Calculated properties

Calculations on the reaction 2 RuCl4(g) + 7 SiH4(g) → Ru2Si3(s) + 4 SiCl2(g) + 14 H2(g) with CCSD(T) with measured sublimation enthalpies and rev-vdW-DF2's formation energy of the solid yield a reaction enthalpy at 298 K of -9.87 eV.
With r²SCAN with a full core hole, we obtain for an O atom (of a hydroxyl; neighbours In at 2.10 Å (which has 6 O), In at 2.20 Å (6 O), In at 2.27 Å (6 O); H at 1.037 Å; 1.04 Å from the defect) at interstitial H (charge +1; as a hydroxyl; nearest metals In at 2.5 Å, In at 2.6 Å, In at 2.8 Å, In at 2.9 Å and In at 2.9 Å) in amorphous multicomponent oxide with In, Ga and Zn cations in a mole ratio of 10:1:1 (1 eV smearing, energy calibration from the experimental ZnO peak position) (remark: such values missed their lab check; a learned potential made the glass; the structure isn't a minimum in HSE06; includes a lasting rearrangement of the glass) an onset of the O K-edge absorption (where the cross-section reaches 0.25 Mb) of 532.98 eV, a centroid of the O K-edge absorption (over 528 to 548 eV) of 539.77 eV, a peak energy of the O K-edge absorption (1st of 2 peaks) of 534.1 eV and a peak energy of the O K-edge absorption (2nd of 2 peaks) of 540.5 eV.
Calculations on gaseous YEtCl2 (name: dichloro(ethyl)yttrium) with ωB97M-V without VV10//ωB97X-D3(BJ) yield a dipole moment of 2.90 D.
Calculations on the titanium–carbon complex (Ti_Si–C_Si) in 4H-carborundum [P6₃mc, No. 186] (4H polytype, charge 0, C1 symmetry, local vibrational mode: the highest of 5 found about its light atoms, mostly of atoms other than the defect's C, in a phonon gap) with HSE06 at r²SCAN's lattice (remark: its lab check passed, but had no case like this; the defect has a further local mode, which wasn't calculated) yield a harmonic wavenumber of 735 cm-1.
Calculations on the γ-line for a rigid shift of 1/2[111̄] on the (112) plane of cubic columbium [Im3̄m, No. 229] with DFT (r2SCAN) (remark: not checked against measurements) yield a unstable stacking fault energy (relaxed only along the normal) of 791 mJ/m², a fraction of the slip at the energy's maximum (relaxed only along the normal) of 0.47 and a greatest restoring stress (relaxed only along the normal) of 10.40 GPa.
With r²SCAN+rVV10, we obtain for the reaction O-H* + Hf(MeCp)2Me(OMe) → O-Hf(MeCp)2Me* + MeOH (Hf(MeCp)2Me(OMe) = methoxo(methyl)bis(methylcyclopentadienyl)hafnium) on a-Ta₂O₅ (4.7 OH/nm²) (A = 1.27 nm² per cell) (remark: this method missed its lab check on barriers; one patch of a glass that a learned potential made; the adsorbed molecule has a nearly broken bond; the slab has a lower form) an activation barrier (from the adsorbed state) of 0.76 eV.
Calculations on the process e⁻ + MgI(OH) → MgI⁻ + OH (DEA, gas phase) with r²SCAN-D4//ωB97X-D3(BJ) (remark: not checked against measurements) yield a thermochemical threshold energy at 0 K of 2.86 eV.
Calculations on the reaction O-[C4H12NSi]* + Hf(MeCp)2Me2 → O-Hf(MeCp)2Me* + [C4H12NSi]Me (Hf(MeCp)2Me2 = dimethylbis(methylcyclopentadienyl)hafnium) at a full inhibitor layer of bis(dimethylamino)dimethylsilane (bound by SiMe2(NMe2)2 + H* → SiC4H12N* + C2H7N; 1.7 per nm²) on amorphous HfO2 with 6.7 OH per nm² (1.19 nm² cell) with r²SCAN+rVV10 (remark: not checked against measurements; from a constrained structure, not a true saddle; one patch of a glass that a learned potential made; other bonds change too) yield a transition-state energy (relative to the separated reactants) of 3.05 eV.
Calculations on an O atom (bonded to 3 In and 1 Zn at 1.97 to 2.16 Å) in amorphous multicomponent oxide with In, Ga and Zn cations in a mole ratio of 4:1:1 (defect-free, melt-quenched sample 3) with r²SCAN with semicore states (remark: such values missed their lab check; a learned potential made the glass) yield a quadrupole coupling C_Q of ¹⁷O of 2.05 MHz.
With DFT (r2SCAN), we obtain for diffusion of the Al vacancy along the coincidence interface of RuAl(110) with Ti(0001) (10:18 lattice match, 5.3° rotation, strains of -2.2% and -4.2% in Ti) (remark: this method missed its lab check; an idealized interface; metastable, as the host can rebuild around the defect; not relaxed in its magnetic state) a migration barrier in the easiest direction minus the bulk's of 0.12 eV and a migration barrier in the easiest direction minus the bulk's, plus the segregation energy of -0.65 eV.
With DFT (r2SCAN), we obtain for a single Ca atom inserted into an amorphous SiCN:H network with 39 at.% H (total cell charge +2, mean over cells of the lowest-energy site) (remark: the glass is a bond-switching model) a Bader charge of Ca of 1.62 e and a net spin moment of 0 μB.
Calculations on an O atom (bonded to 2 In and 2 Zn; 3.27 Å from the defect) at an O vacancy (charge 0; the missing O was bonded to 2 In and 2 Zn; nearest metals In at 2.0 Å, Zn at 2.0 Å, Zn at 2.1 Å, In at 2.4 Å and Zn at 3.4 Å) in amorphous In-Zn-O with In:Zn = 1:2 with DFT (r2SCAN) (remark: such values missed their lab check; a learned potential made the glass; it may ionize in a larger cell; the sign means little, as η is near 1) yield a quadrupole coupling C_Q of ¹⁷O of -1.18 MHz and a field-gradient asymmetry η of 0.94.
Calculations on perovskite SrTiO3 with 1 Ga for Ti and 1 Ta for Ti in 4 formula units (lowest arrangement found, stress-free, space group P4/m, pseudocubic axes a ≤ b ≤ c) with DFT-LDA (remark: the same calculation in PBEsol on the r2SCAN+rVV10 structure missed its lab check) yield an optical permittivity along a of 5.34, an optical permittivity along b of 5.34 and an optical permittivity along c of 5.44.
Calculations on substitutional carbon on the oxygen site in tetragonal hafnium(IV) silicate [I4₁/amd, No. 141] with G0W0@r²SCAN + r²SCAN relaxation energies (remark: the host's gap may be too narrow; not converged with the cell's size; not checked against measurements) yield a transition level above valence band (-1/-2) of 5.08 eV.
Calculations on wurtzite GaN alloyed with Dy at 33.3% of the cation sites (zero pressure, one Ga₃₂Dy₁₆N₄₈ SQS) with DFT-LDA (remark: the same calculation in r2SCAN+rVV10 missed its lab check) yield an optical permittivity perpendicular to c of 6.56 and an optical permittivity along c of 6.62.
With ωB97X-D3(BJ), we obtain for gaseous ZrCl3(Me-amd)⁺ (doublet, cation of: trichloro(N,N'-dimethylacetamidinato)zirconium) a Hirshfeld charge on the Zr atom of 0.67 e, a least positive Hirshfeld charge on one Cl atom of -0.14 e, a most positive Hirshfeld charge on one Cl atom of -0.12 e, a Hirshfeld charge on the N,N'-dimethylacetamidinato ligand of 0.71 e, a Hirshfeld spin population on the Zr atom of 0.01 and a lowest Hirshfeld spin population on one Cl atom of 0.00.
Calculations on the aqueous cleavage of the Si-O bond of SiF3-OSiF3 (a cluster model of SiO2) by water (3 further explicit waters, in pure water, associative path) with LC-ωPBE-D3(BJ)/SMD//B3LYP-D4 (remark: this method missed its lab check; in ωB97M-V/SMD it lies below a neighboring minimum, so is no barrier from that side) yield a Gibbs energy of the second transition state relative to the separated reactants (H transfer, 25 °C) of -13.4 kJ/mol.
With PBE0-D3(BJ)//ωB97X-D3(BJ), we obtain for the gas-phase ion-pair formation e⁻ + AlMe2(NH3) → AlMe(NH3)⁺ + CH3⁻ + e⁻ (remark: not checked against measurements) a thermochemical threshold energy at 0 K of 8.59 eV.
Calculations on AlO adsorbed on Mo(111) with rev-vdW-DF2 yield a shortest bond from adsorbate Al to surface Mo of 2.68 Å, a shortest bond from adsorbate O to surface Mo of 2.08 Å and a Al-O bond length within the adsorbate of 1.83 Å.
Calculations on an N atom (bonded to 5 Ti at 2.08 to 2.27 Å and 1 Al at 2.25 Å; in the electrode's outer plane) in a stack of TiN(001)–amorphous Al₂O₃–TiN(001) junction with r²SCAN ΔSCF (remark: atoms' shifts narrowly missed their lab check; one small model of the interface; the stack has a lower, rebuilt form) yield a core-level N 1s binding energy (from the Fermi level, calibrated to one measured line) of 397.00 eV and a core-level N 1s binding-energy shift (relative to the mean line inside the electrode) of -0.13 eV.
Calculations on a C atom (bonded to O and W, and to O of the surface) of intact adsorbed W(CO)6 on pristine MgO (100) facet (adsorbed at a surface density of 0.71 × 10¹⁴ per cm²) with PBEsol ΔSCF on r²SCAN+rVV10 geometries (remark: its lab check passed, but had no case like this; less sure, as electrons probably drifted into a level that the hole pulls down) yield a core-level C 1s binding energy (from the vacuum level of the adsorbate-free surface, calibrated to one measured line) of 291.52 eV.
With ωB97M-V//ωB97X-D3(BJ), we obtain for the gas-phase ligand exchange MoI4 + SiH2Cl2 → MoClI3 + SiH2ClI (remark: not checked against measurements) an activation enthalpy at 298 K (from separated reactants, triplet path) of 82.2 kJ/mol.
Calculations on the aqueous cleavage of the Ge-O bond of GeH2(GeH3)-OH (a cluster model of germanium) by HF with H3O⁺ (3 further explicit waters, etchant at 1 mol/L, its parts already together, associative path) with PBE0-D3(BJ)/SMD//B3LYP-D4 (remark: this method missed its lab check; rough, as its top isn't a saddle) yield a Gibbs energy barrier at 25 °C (largest rise from the reactants or any minimum reached first) of 16.8 kJ/mol and a log10 of the Eyring rate per bond in s⁻¹ (25 °C, 1 mol/L of preassociated etchant) of 9.9.
With DD-r²SCAN + one-dimensional multiphonon theory with HSE06 coupling, we obtain for Ir on Al's site in α-Al2O3 [R-3c] (net spin 1 μB at charge +1 and 0 μB at charge 0) (remark: such values missed their lab check badly, and real capture can be far faster) a direct multiphonon capture cross-section at 300 K (hole capture at charge 0) of 5.9e-23 cm².